SrMoW₅S₈ in P1, at 10 GPa
functional: DFT (r2SCAN)
near-Fermi-level density of states (DOS, window half-width ≈ 0.4 eV): 0.448 states/eV per atom

Ni₇AuAl₄ in Pm
functional: HISS
near-Fermi-level density of states (DOS, window half-width ≈ 0.4 eV): 0.298 states/eV per atom

In₆AlN₃As₄ in R3m
functional: mBEEF
near-Fermi-level density of states (DOS, window half-width ≈ 0.4 eV): 0.309 states/eV per atom

MgTi2O4 in Fd-3m, -3.6% biaxial strain in the (111) plane, other dimensions held
functional: GFN1-xTB (tight binding)
near-Fermi-level density of states (DOS, window half-width ≈ 0.4 eV): 0.961 states/eV per atom
strain energy: 23.66 meV atom⁻¹
average in-plane normal stress (+ tensile, − compressive): -12.98 GPa

Ni₇PtAl₄ in Pm
functional: r2SCAN+rVV10
near-Fermi-level density of states (DOS, window half-width ≈ 0.4 eV): 0.572 states/eV per atom

MnRuPtGa in R3m
functional: DFT-PBEsol
near-Fermi-level density of states (DOS, window half-width ≈ 0.4 eV): 0.603 states/eV per atom
largest local magnetic moment (spin contribution): 3.495 Bohr magnetons

Ta₄CoP in P4/mcc
functional: optB88-vdW
near-Fermi-level density of states (DOS, window half-width ≈ 0.4 eV): 0.743 states/eV per atom

NbAuGa in P-6m2
functional: AM05
near-Fermi-level density of states (DOS, window half-width ≈ 0.4 eV): 0.643 states/eV per atom

TaNb in P4/nmm
functional: DFT (LDA)
near-Fermi-level density of states (DOS, window half-width ≈ 0.4 eV): 1.395 states/eV per atom

La2Rh2SiGeN2 in Imma, at 5 GPa
functional: DFT (r2SCAN)
near-Fermi-level density of states (DOS, window half-width ≈ 0.4 eV): 0.337 states/eV per atom

Ta₄ReSe₁₀ in Cm
functional: r2SCAN+rVV10
near-Fermi-level density of states (DOS, window half-width ≈ 0.4 eV): 0.397 states/eV per atom

CaFeRhP₂ in F222, I-4m2 order
functional: r2SCAN-L
near-Fermi-level density of states (DOS, window half-width ≈ 0.4 eV): 0.524 states/eV per atom

TaNi₇ in C2/m, spins alternating (010) planes
functional: DFT (r2SCAN)
near-Fermi-level density of states (DOS, window half-width ≈ 0.4 eV): 1.270 states/eV per atom
largest local magnetic moment (spin contribution): 0.470 Bohr magnetons
total energy minus that of the run with ferromagnetic starting moments: 11.12 meV per Ni atom

CoSe in Fm-3m
functional: DFT (r2SCAN)
near-Fermi-level density of states (DOS, window half-width ≈ 0.4 eV): 0.966 states/eV per atom
max. Γ phonon freq. (computed cell): 186.8 cm⁻¹

Ga₇As₃Bi₄ in R3m, on the lattice of Al7As3Bi4
functional: DFT-PBEsol
near-Fermi-level density of states (DOS, window half-width ≈ 0.4 eV): 0.112 states/eV per atom

CoAg₂Al₂ in R3m, spins alternating (11-20) planes
functional: DFT (r2SCAN)
near-Fermi-level density of states (DOS, window half-width ≈ 0.4 eV): 0.428 states/eV per atom
largest local magnetic moment (spin contribution): 1.357 Bohr magnetons

CrMoN₂ in Cm
functional: DFT-PBEsol
near-Fermi-level density of states (DOS, window half-width ≈ 0.4 eV): 0.480 states/eV per atom
largest local magnetic moment (spin contribution): 2.158 Bohr magnetons

Y₂NiPdAs₂ in Pmc2₁, +1.6% uniaxial strain along [010]
functional: DFT (r2SCAN)
near-Fermi-level density of states (DOS, window half-width ≈ 0.4 eV): 0.350 states/eV per atom
strain energy: 1.746 meV atom⁻¹
applied uniaxial stress (σ > 0 for tension): 1.964 GPa

U2Fe3Sn in P63/mmc
functional: BEEF-vdW
remark: doubtful
near-Fermi-level density of states (DOS, window half-width ≈ 0.4 eV): 1.676 states/eV per atom
spin polarisation of the electronic states near the Fermi level: -34.55 %
largest local magnetic moment (spin contribution): 1.539 Bohr magnetons

Ba₄Sn₃Ge₉ in Cm, +0.8% uniaxial strain along [001]
functional: DFT-PBEsol
near-Fermi-level density of states (DOS, window half-width ≈ 0.4 eV): 0.429 states/eV per atom
strain energy: 0.395 meV atom⁻¹
applied uniaxial stress (σ > 0 for tension): 0.586 GPa

Co₃RuNi₄Si₄ in Cc
functional: DFT-PBEsol
remark: doubtful: the cells may be in different spin or electronic states, so their differences needn't come from the stated change
near-Fermi-level density of states (DOS, window half-width ≈ 0.4 eV): 0.788 states/eV per atom

Hf₉Co₁₁ in I4/m
functional: hybrid DFT (HSE06)
near-Fermi-level density of states (DOS, window half-width ≈ 0.4 eV): 0.405 states/eV per atom

NbGe₇C₈ in P3m1
functional: DFT (r2SCAN)
remark: doubtful: the average over energy may be far from the value at the Fermi level itself, and can even change the other way
near-Fermi-level density of states (DOS, window half-width ≈ 0.4 eV): 0.120 states/eV per atom

HfTiZr₂Se₈ in C2, on the lattice of HfTiZr2S8
functional: rev-vdW-DF2
near-Fermi-level density of states (DOS, window half-width ≈ 0.4 eV): 0.246 states/eV per atom

VSn₃S₇Se in P3m1
functional: optB88-vdW
near-Fermi-level density of states (DOS, window half-width ≈ 0.4 eV): 0.321 states/eV per atom
spin polarisation of the electronic states near the Fermi level: 69.88 %
largest local magnetic moment (spin contribution): 1.326 Bohr magnetons

Au8InSn2 in C2/m, -1.5% biaxial strain in the (001) plane
functional: hybrid DFT (HSE06)
near-Fermi-level density of states (DOS, window half-width ≈ 0.4 eV): 0.278 states/eV per atom

Mg₁₂Zn₂In₃Ga in P-6, +2% biaxial strain in the (10-10) plane
functional: hybrid DFT (HSE06)
near-Fermi-level density of states (DOS, window half-width ≈ 0.4 eV): 0.347 states/eV per atom
strain energy: 4.511 meV atom⁻¹
average in-plane normal stress (+ tensile, − compressive): 1.467 GPa

Mn₅Al₆ in Immm
functional: HSE03
near-Fermi-level density of states (DOS, window half-width ≈ 0.4 eV): 0.357 states/eV per atom
spin polarisation of the electronic states near the Fermi level: -29.16 %
largest local magnetic moment (spin contribution): 3.475 Bohr magnetons

In3Ga3N3PAs2 in P1, at 3 GPa
functional: DFT-PBEsol
near-Fermi-level density of states (DOS, window half-width ≈ 0.4 eV): 0.185 states/eV per atom

RuFeCoGa in P-42m
functional: DFT (r2SCAN)
near-Fermi-level density of states (DOS, window half-width ≈ 0.4 eV): 0.616 states/eV per atom
spin polarisation of the electronic states near the Fermi level: -11.41 %
largest local magnetic moment (spin contribution): 3.017 Bohr magnetons
relative energy vs. F-43m ordering: -2.617 meV atom⁻¹

Nb₃Si₅C₈ in P3m1, +1.2% uniaxial strain along [1-100]
functional: WC
near-Fermi-level density of states (DOS, window half-width ≈ 0.4 eV): 0.347 states/eV per atom

La₃Cu₄Sn₄ in I-43m
functional: DFT-PBEsol
near-Fermi-level density of states (DOS, window half-width ≈ 0.4 eV): 0.621 states/eV per atom